When FePt (chemically ordered) is measured, the ordered moment is 2.8 μB (for Fe, neutron diffraction). With r2SCAN, we obtain for FePt (Pm-3m) (remark: not the ground state) an electronic density of states near the Fermi level (within about 0.2 eV) of 1.053 states/eV per atom, an average band velocity magnitude at EF of 3.724 10⁵ m/s, a spin polarisation of the electronic states near the Fermi level of -74.82 % and a maximum atom-resolved spin moment of 3.186 Bohr magnetons.

With PBEsol, we obtain for VPtTe4 (P2/m) (-2.4% biaxial strain in the (001) plane) an electronic density of states near the Fermi level (within about 0.2 eV) of 0.540 states/eV per atom, a spin polarisation of the electronic states near the Fermi level of 39.93 %, a maximum atom-resolved spin moment of 1.550 Bohr magnetons, a strain energy of 5.628 meV per atom and an average of the two in-plane principal stresses (tension taken as positive) of -1.547 GPa.

Calculations on orthorhombic Re2 Sc1 Ta1 V2 (Imm2) with PBE yield an electronic density of states near the Fermi level (within about 0.2 eV) of 0.452 states/eV per atom.

Calculations on tetragonal Fe2 Lu1 Pb2 (I4/mmm) with MS2 yield an electronic density of states near the Fermi level (within about 0.2 eV) of 0.664 states/eV per atom, a spin polarisation of the electronic states near the Fermi level of -12.53 % and a maximum atom-resolved spin moment of 2.424 Bohr magnetons.